DFT results

Calculations on Ta5N6 [#193] with DFT (r2SCAN) yield a bulk modulus from uniform scaling of the cell at fixed fractional coordinates of 341 GPa.